First-principles data

Calculations on the neutral Ti_i defect in TiBr2 in No. 12 (36 atoms/cell) with HSE06+D3(BJ) (remark: doubtful) yield a calculated gap between filled and empty levels of 0.955 eV.
With r2SCAN+D3(BJ), we obtain for the neutral H_i defect in Sn2GeS2Se4 in No. 156 (36 atoms/cell) a calculated gap between filled and empty levels of 0.000 eV.
With MS-PBEl, we obtain for the Se_Sb defect (next to 3 Al and 1 Ga) in Ga6AlAs5Sb2 in No. 1 (1 out of 6) a calculated gap between filled and empty levels of 0.000 eV.
Calculations on the Co_Ga defect in wurtzite GaN (1 out of 18) with HSE06 yield a calculated gap between filled and empty levels of 1.388 eV, a net spin moment of the cell of 4 μB and a largest spin moment on one atom of 2.951 μB.
Calculations on the Pb_Al defect (site 5 of 8) in Al8As7Sb in No. 8 (1 out of 16) with HSE06 yield a calculated gap between filled and empty levels of 0.000 eV.
Calculations on the neutral V_Zr defect (4-fold site) in Zr3SiO8 in No. 121 (24 atoms/cell) with M11 yield a calculated gap between filled and empty levels of 7.914 eV, a net spin moment of the cell of 4 μB and a largest spin moment on one atom of 0.719 μB.
With HSE06, we obtain for the As_O defect in double perovskite Sr2CoNbO6 in No. 225 (1 out of 24) a calculated gap between filled and empty levels of 0.742 eV, a net spin moment of the cell of 13 μB and a largest spin moment on one atom of 3.196 μB.
With PBEsol, we obtain for the Ge_As defect in chalcopyrite-ordered Ga2AsSb (1 out of 8) a calculated gap between filled and empty levels of 0.000 eV.
With mBEEF, we obtain for a neutral Ga vacancy (site 1 of 4) in In3Ga4AlSb8 in Cm (48-atom cell) a calculated gap between filled and empty levels of 0.000 eV.
Calculations on the Cs_Rb defect (12-fold site) in Rb3ErP2O8 in No. 164 (16.7% Cs-doped) with HSE06 yield a calculated gap between filled and empty levels of 4.934 eV, a net spin moment of the cell of 6 μB and a largest spin moment on one atom of 2.954 μB.
Calculations on Zr2Co12GaSi6 in No. 1 (dopant pair: middle) with HSE06 yield a calculated gap between filled and empty levels of 0.000 eV.
With SG4, we obtain for TaRuFeAl in No. 216 a calculated gap between filled and empty levels of 0.193 eV.
Calculations on the Nb_Cu defect in CuCNS in No. 186 (1 out of 8) with DD-r2SCANH yield a calculated gap between filled and empty levels of 1.962 eV.
Calculations on the As_Se defect in ScAuSnS2Se in No. 63 (1 out of 6) with r2SCAN+D3(BJ)-ATM yield a calculated gap between filled and empty levels of 0.000 eV.
With r2SCAN, we obtain for Hf substituting for V in wolframite-type InVO4 in P2/c (1 in 4) a calculated gap between filled and empty levels of 0.379 eV.
Calculations on B substituting for Ga in hexagonal InGaO3 in P63/mmc (1 in 6) with evGW@r2SCAN yield a calculated gap between filled and empty levels of 3.174 eV.
With r2SCAN, we obtain for the Fe_Co defect in TaMnCoGa in No. 216 (1 out of 8) a calculated gap between filled and empty levels of 0.000 eV.
With mBEEF, we obtain for the Au_Hg defect in CdHg2Te3 in No. 119 (1 out of 10) a calculated gap between filled and empty levels of 0.000 eV.
With r2SCAN, we obtain for the B_Si defect (site 3 of 5) in Sn3Si5Ge8 in No. 6 (1 out of 10) a calculated gap between filled and empty levels of 0.000 eV.
Calculations on the neutral V_F defect in CsHgAlF6 in No. 149 (27 atoms/cell) with PBEsol yield a calculated gap between filled and empty levels of 0.288 eV.
With r2SCAN, we obtain for the Fe_Si defect in Si2CN4 in No. 7 (1 out of 8) a calculated gap between filled and empty levels of 0.153 eV.
Calculations on the Se_Br defect in NbBr2I2 in No. 71 (1 out of 12) with LDA yield a calculated gap between filled and empty levels of 0.245 eV.
With PBEsol, we obtain for the Pt_V defect in wakefieldite (YVO4) (25% Pt-doped) a calculated gap between filled and empty levels of 0.304 eV.
Calculations on the Sr_K defect in CsK2ScP2O8 in No. 164 (1 out of 4) with DD-r2SCANH (remark: doubtful: the k-mesh, or the interpolation on it, may be too coarse) yield a calculated gap between filled and empty levels of 0.353 eV.